Computed values

crystal, space group, system, functional, remark, result
aluminum arsenide (AlAs), -, "Si–H defect pair (Si_Al–H_i), charge 0, atom: As with 1 Si at 2.39 Å and 3 Al at 2.47 Å, 2.4 Å from the defect", r2SCAN ΔSCF, such values missed their lab check; one k-point can split like atoms by about 0.3 eV, As 3d BE shift vs. pristine crystal 0.24 eV; initial-state term of ΔE_B(As 3d) (defective minus perfect crystal) 0.32 eV; screening contribution to the As 3d binding-energy shift with respect to the pristine crystal -0.08 eV
zinc-blende GaAs, F-43m, "As on Ga's site next to As on Ga's site, charge +2, atom: As with 4 As at 2.47 to 2.51 Å, part of the defect", r2SCAN ΔSCF, "such values missed their lab check; one k-point can split like atoms by about 0.3 eV; less sure, as charge may have moved towards the hole", As 3d BE shift vs. pristine crystal 1.62 eV; screening contribution to the As 3d binding-energy shift with respect to the pristine crystal -0.27 eV
Al2O3 on As-terminated In0.5Ga0.5As(001), -, "As atom (bonded to 1 Ga at 2.48 Å, 1 In at 2.69 Å and 1 Al at 2.73 Å; 2.3 Å from the defect's centre; 0.8 Å into the In0.5Ga0.5As from the interface) at an As dangling bond (backed by one Al, one Ga and one In) with added OH (charge -1; spin moment 1 μB; 0.1 Å into the In0.5Ga0.5As from the interface) in a stack", PBEsol ΔSCF on HSE06 geometries, atoms' shifts narrowly missed their lab check; one small model of the interface; the alloy is an ordered stand-in; the mean of any spin-split line; the passivant doesn't stay bonded at the defect; the defect has rebonded away from its first site, "ΔBE (As 3d, same atom, with defect minus without) -0.94 eV"
CuAu-I ordered In0.5Ga0.5As, P-4m2, "Sn–vacancy defect pair (Sn_In–v_As), In and Ga in alternate (001) planes (the real alloy is mostly random), charge 0, atom: As with 2 Ga at 2.49 to 2.50 Å, 1 In at 2.65 Å and 1 Sn at 2.73 Å, 2.7 Å from the defect", PBEsol ΔSCF on r2SCAN geometries, such values missed their lab check; one k-point can split like atoms by about 0.3 eV, As 3d BE shift vs. pristine crystal 0.05 eV